Simulation summary

formula, symmetry, theory, result
RbHoBr4, "C2/c, No. 15", r2SCAN+rVV10, rubidium 4p occupation number per atom 6.0; occupied Rb 4p band centre relative to the VBM -9.11 eV; holmium 5d occupation number per atom 1.7; bromine 4p occupation number per atom 5.5; occupied Br 4p band centre relative to the VBM -1.15 eV
YPt2In2, P4/nmm, r²SCAN, "yttrium 4d occupation number per atom 1.8; yttrium 4d band centre (filled states only, Fermi level at zero) -2.60 eV; platinum 5d occupation number per atom 9.0; platinum 5d band centre (filled states only, Fermi level at zero) -3.33 eV; indium 5s occupation number per atom 1.1; indium 5s band centre (filled states only, Fermi level at zero) -6.32 eV"
Mn13Fe2, "P-1, No. 2", r²SCAN, "manganese 3d occupation number per atom 5.6; manganese 3d band centre (filled states only, Fermi level at zero) -3.36 eV; iron 3d occupation number per atom 6.8; iron 3d band centre (filled states only, Fermi level at zero) -2.47 eV"
UVO5, Pbcm, r2SCAN+U, uranium 6d occupation number per atom 1.5; occupied U 6d band centre relative to the VBM -4.13 eV; uranium 5f occupation number per atom 2.5; occupied U 5f band centre relative to the VBM -1.71 eV; vanadium 3d occupation number per atom 2.8; occupied V 3d band centre relative to the VBM -4.30 eV
Mg5Pt2AgIn2, "P4/mbm, No. 127", r²SCAN, "platinum 5d occupation number per atom 9.4; platinum 5d band centre (filled states only, Fermi level at zero) -3.63 eV; silver 4d occupation number per atom 9.9; silver 4d band centre (filled states only, Fermi level at zero) -5.33 eV; indium 5s occupation number per atom 1.5; indium 5s band centre (filled states only, Fermi level at zero) -5.75 eV"
Sc4Bi2SbTe, P2/m, r2SCAN+rVV10, "antimony 5s occupation number per atom 1.6; antimony 5s band centre (filled states only, Fermi level at zero) -9.94 eV; antimony 5p occupation number per atom 4.1; antimony 5p band centre (filled states only, Fermi level at zero) -3.03 eV; tellurium 5s occupation number per atom 1.7; tellurium 5s band centre (filled states only, Fermi level at zero) -12.74 eV"
FeP4O12, "P-1, No. 2", r2SCAN+U, iron 3d occupation number per atom 5.6; occupied Fe 3d band centre relative to the VBM -5.71 eV; phosphorus 3p occupation number per atom 1.1; occupied P 3p band centre relative to the VBM -5.85 eV; oxygen 2p occupation number per atom 5.0; occupied O 2p band centre relative to the VBM -3.12 eV
Cs4Np3Si4O17, C2/m, r2SCAN+U, cesium 5p occupation number per atom 5.9; occupied Cs 5p band centre relative to the VBM -7.55 eV; neptunium 6d occupation number per atom 1.5; occupied Np 6d band centre relative to the VBM -4.18 eV; neptunium 5f occupation number per atom 3.6; occupied Np 5f band centre relative to the VBM -1.59 eV